DFT results

When a Ru-on-Zr substitution (Ru_Zr) in monoclinic zirconia in P2_1/c (charge +1, spin 3/2, about C1 symmetry, nucleus: O with 1 Ru at 1.93 Å and 2 Zr at 2.12 Å, 1.93 Å from the atom with the most spin) is calculated with HSE06 hybrid DFT, the N_p↑ − N_p↓ in the atom's PAW sphere is 0.063 electrons.

When an O atom (bonded to 3 In; to 4 In without the defect; 2.71 Å from the defect) at an O vacancy (charge 0; the missing O was bonded to 2 In and 1 Zn; nearest metals Zn at 1.7 Å, In at 2.1 Å, In at 2.5 Å, Zn at 2.7 Å and In at 3.0 Å) in amorphous oxide of In and Zn in the atomic ratio 5:1 is calculated with r2SCAN meta-GGA (remark: such values missed their lab check; a learned potential made the glass; it may ionize in a larger cell), the ¹⁷O quadrupolar coupling constant C_Q is 3.73 MHz and the electric field gradient asymmetry parameter is 0.69.

We ran r2SCAN on r2SCAN+rVV10 geometries on a C atom (in CH3; bonded to 3 H, and to Ti of the surface) of the adsorbed product of the step GaMe3 → GaMe2* + Me* on pristine TiN(100) (surface coverage 0.86 nm⁻²) (remark: the program warned about the relaxation's electronic state; the product may have lower forms) and found that its atoms-in-molecules (AIM) charge on C in the ground state is -0.41 e, its net Bader charge of the core-ionized carbon atom, core-hole charge included is -1.21 e and its number of electrons gained by the adsorbate on core-hole formation from Bader analysis, which overestimates the charge transfer is 0.53.

When Au on Si's site next to Sn on Si's site in diamond cubic Si in Fd-3m (charge 0, spin 1/2, about Cs symmetry, nucleus: Si with 3 Si at 2.32 to 2.37 Å and 1 Au at 2.40 Å, with the most spin, mean of 2 alike) is calculated with PBEsol on HSE06 geometries, the Voronoi spin population of the atom is 0.146 electrons.

We ran r2SCAN meta-GGA on a Be-on-Si substitution paired with a Ti-on-Si substitution (Be_Si–Ti_Si) in 4H-silicon carbide in P6_3mc (Si_h–Si_k site pair, M(q = 0) = 2 μ_B, M(q = -1) = 1 μ_B) (remark: the spin is unsure; the carrier changes its orbital on the way; from an extrapolated curve; such barriers missed their lab check, and real ones can be far lower) and found that its E_b,p (classical, CC diagram, q = -1 before capture) is 0.00 eV and its hole capture barrier from Marcus theory (initial charge state -1) is 0.01 eV.

We ran rev-vdW-DF2 on solid Co(C7H9N)2(hfac)2 (C7H9N has SMILES CCc1ccncc1) (type: molecular crystal, space group: P21/c, Z (primitive): 2, model: ordered (actual crystal disordered)) and found that its Co-O bond length (avg.) is 2.023 angstrom, its Co-N bond length (avg.) is 2.134 angstrom, its closest approach of oxygen and hydrogen atoms in different molecules is 2.43 angstrom, its closest approach of carbon and hydrogen atoms in different molecules is 2.82 angstrom and its closest approach of fluorine and hydrogen atoms in different molecules is 2.53 angstrom.

When Si/Ti-terminated Ti5Si3(0001) with one Ti atom 0.2 Å below the surface replaced by Sn is calculated with rev-vdW-DF2 (remark: this method missed its lab check on pure metals), the ΔE_sub for host + α-Sn(s) → Sn-substituted host + Ti(s) is 0.06 eV and the energy of segregation from the corresponding site 5.1 Å deep to this site (negative if favorable) is -1.97 eV.

We ran r2SCAN meta-GGA on an O atom (bonded to 1 In and 3 Zn; 3.26 Å from the defect) at interstitial H (charge -1; as a hydroxyl; nearest metals Zn at 2.3 Å, Zn at 2.5 Å, In at 2.8 Å, Zn at 3.3 Å and In at 3.3 Å) in amorphous oxide of In and Zn in the atomic ratio 1:1 (remark: not checked against measurements; a learned potential made the glass; it may ionize in a larger cell; metals trap two of the electrons, and in HSE06 such forms are almost never as stable as charge +1; without the cell's charged background, about 0.2 eV higher per unit of positive charge; with the core hole its sign may differ) and found that its initial-state O 1s core-level binding energy shift relative to the O average in the defect-free film is -0.26 eV and its initial-state O 1s core-level shift (CLS) from the same atom's binding energy in the pristine structure is -0.17 eV.

When an O atom (bonded to 2 In and 2 Zn at 2.00 to 2.20 Å) in amorphous indium gallium zinc oxide with an atomic ratio of In:Ga:Zn = 1:1:4 (quenched structure 6, no defects) is calculated with r2SCAN with semicore states (remark: such values missed their lab check; a learned potential made the glass), the ¹⁷O quadrupolar coupling constant C_Q is 2.36 MHz.

When AlH2(Me-amd) adsorbed on Al-terminated NiAl(100) (Me-amd: N,N'-dimethylacetamidinate) is calculated with detailed balance with unit sticking on optB88-vdW//rev-vdW-DF2 (remark: the same calculation in rev-vdW-DF2 missed its lab check on binding energies), the log10 of the rate constant for desorption in s⁻¹ at 200 °C is -18.4, the log10 of the rate constant for desorption in s⁻¹ at 300 °C is -11.5 and the log10 of the rate constant for desorption in s⁻¹ at 400 °C is -6.7.

When a single Co adatom on Cu(110) under 1.5% of biaxial tension is calculated with r2SCAN+rVV10 (remark: the adatom is metastable, as it's lower once it enters or rearranges the surface), the adatom–surface-atom exchange energy is -0.062 eV.

When oxygen interstitial defect in amorphous In-Ga-Zn oxide of metal composition In:Ga:Zn = 1:1:2 (at a site where it rests at charge 0 as a peroxide ion, with O bonded to Zn at 1.97 Å, In at 2.17 Å, and O bonded to Zn at 2.06 Å, Zn at 2.06 Å, Zn at 2.41 Å) is calculated with HISS (remark: a learned potential made the glass; not checked against measurements, and a related check on crystals missed; a single hole may be bound too weakly; one site in one model), the effective correlation energy U_eff is -1.28 eV.

When an O atom (bonded to 2 In and 2 Zn; 2.69 Å from the defect) at interstitial H (charge -1; as a hydroxyl; nearest metals Zn at 2.2 Å, In at 2.5 Å, Zn at 2.5 Å, Zn at 2.6 Å and Zn at 2.7 Å) in amorphous oxide of In and Zn in the atomic ratio 1:2 is calculated with LAK on r2SCAN geometries (remark: such values missed their lab check; a learned potential made the glass; it may ionize in a larger cell; metals trap two of the electrons, and in HSE06 such forms are almost never as stable as charge +1; includes a lasting rearrangement of the glass), the ¹⁷O quadrupolar coupling constant C_Q is 2.20 MHz.

When the reaction C6H6* → cyclo[CCHCHCHCHCH]* + H* on Ru/Si-terminated CsCl-type RuSi(110) precovered with 14.4 Si per nm² (in-plane cell area 0.97 nm²) is calculated with harmonic transition-state theory on optB88-vdW//rev-vdW-DF2 (remark: the same calculation in rev-vdW-DF2 missed its lab check on clean surfaces' barriers), the lg(k_fwd/s⁻¹) at 200 °C is -1.6, the lg(k_fwd/s⁻¹) at 300 °C is 0.8, the lg(k_fwd/s⁻¹) at 400 °C is 2.5 and the reactive sticking coefficient at 300 °C (log10) is -9.2.

When a C atom (bonded to 3 H and C; 2.9 Å above the adsorbate-free surface's top heavy atom; one of 2 alike) of intact adsorbed SiH2(NEt2)2 on bare, unpassivated NiSi(010) (space group No. 62, Pnma setting, b shortest) (surface coverage 0.44 nm⁻²) is calculated with r2SCAN on r2SCAN+rVV10 geometries (remark: the thin slab distorts; the surface is metastable, as it has a lower form), the atoms-in-molecules (AIM) charge on C in the ground state is -0.06 e, the net Bader charge of the core-ionized carbon atom, core-hole charge included is -1.13 e, the number of electrons gained by the adsorbate on core-hole formation from Bader analysis, which overestimates the charge transfer is 0.36 and the initial-state ΔBE(C 1s) range across like atoms (max − min) is 0.12 eV.

When CoSi2 in Fm-3m (fluorite-type structure, under a constant hydrostatic tension of 2 GPa, in shear on (001) along [110], other stresses relaxed, stress and strain counted from the hydrostatic state) is calculated with DFT (PBEsol) (remark: not checked against measurements; in r2SCAN an instability sets in before the peak), the ideal shear strength (ISS) taken as the first peak in true stress is 24.5 GPa and the shear strain (engineering) at peak stress is 35 %.

We ran optB86b-vdW on r2SCAN geometries on a Nb-on-Ru substitution (Nb_Ru) in RuTi in Pm-3m (remark: not checked against measurements) and found that its solution energy of Nb relative to bulk Nb and bulk Ru is 1.46 eV.

When AlP (F-43m) with Ge on 3.12% of the Al sites (7.6×10²⁰ cm⁻³) (periodic array of neutral dopants, at the undoped r2SCAN lattice, no spin-orbit coupling) is calculated with HSE06 on r2SCAN geometries (remark: not checked against measurements), the theoretical undoped host band gap is 2.285 eV.

When the 180° domain boundary on (11-20) in wurtzite Al0.750Lu0.250N (armchair-type inversion domain boundary, one disorder realization with 240 sites) is calculated with HSE06 on r2SCAN+rVV10 geometries (remark: not checked against measurements), the domain-wall energy is 250 mJ/m² and the mean DW migration barrier, planar wall, per step is 195 mJ/m².

We ran r2SCAN meta-GGA on (100) cleavage with H occupying interstitial sites on the fracture plane in Ir (iridium) in Fm-3m (27.08 H atoms/nm² (2 per primitive in-plane cell), charge-neutral supercell, cleaved between atomic layers 1.92 Å apart) (remark: the guests by themselves already part the crystal) and found that its decohesion energy without relaxation at a separation of 0.25 Å beyond the equilibrium interplanar spacing is 0.004 J m⁻², its decohesion energy without relaxation at a separation of 0.45 Å beyond the equilibrium interplanar spacing is 0.019 J m⁻², its decohesion energy without relaxation at a separation of 0.56 Å beyond the equilibrium interplanar spacing is 0.027 J m⁻², its decohesion energy without relaxation at a separation of 0.65 Å beyond the equilibrium interplanar spacing is 0.035 J m⁻², its decohesion energy without relaxation at a separation of 0.9 Å beyond the equilibrium interplanar spacing is 0.053 J m⁻² and its decohesion energy without relaxation at a separation of 1.4 Å beyond the equilibrium interplanar spacing is 0.080 J m⁻².

When a lattice Al atom given an initial recoil energy in AlSb (aluminum antimonide) in F-43m (15.7 eV transferred to an atom coordinated to 4 Sb, single event, 144 atoms per cell, 0 K, initial momentum along [1 1 0.17], 28° off the direction to a bonded atom, Al lying 4.3 Å downrange at a lateral offset of 0.5 Å) is calculated with r2SCAN molecular dynamics, the E_pot(t = 3.19 fs) − E_pot(perfect crystal) is 0.53 eV, the E_pot(t = 5.37 fs) − E_pot(perfect crystal) is 1.63 eV, the E_pot(t = 7.65 fs) − E_pot(perfect crystal) is 3.50 eV, the E_pot(t = 11.5 fs) − E_pot(perfect crystal) is 7.14 eV, the E_pot(t = 16.16 fs) − E_pot(perfect crystal) is 7.19 eV and the E_pot(t = 24.92 fs) − E_pot(perfect crystal) is 3.03 eV.

We ran r2SCAN meta-GGA on the V_C–Ar complex in TaC (tantalum carbide) in Fm-3m (Ar coordinated by 6 Ta and 12 C) and found that its net Bader charge of argon is -0.28 e and its Bader atomic volume of argon is 14.0 Å³.

We ran HSE06 hybrid DFT on a B-on-Al substitution paired with a Sc-on-Al substitution (B_Al–Sc_Al) in wurtzite aluminum nitride (charge +1, spin 1/2, about Cs symmetry, nucleus: N with 3 Al at 1.89 to 1.93 Å, with the most spin) and found that its ¹⁴N isotropic hyperfine coupling constant is 25.2 MHz, its axial part b of the ¹⁴N hyperfine interaction (A∥ = a_iso + 2b) is 36.9 MHz, its e²Qq/h (¹⁴N) is 5.70 MHz, its asymmetry parameter η is 0.08, its Voronoi spin population of the atom is 0.816 electrons and its local s-channel spin population (PAW-sphere projection) is 0.019 electrons.

When ZrN (zirconium nitride) in Fm-3m (under [100] uniaxial compressive stress) is calculated with r2SCAN meta-GGA, the Young's modulus E in the linear elastic regime is 496 GPa.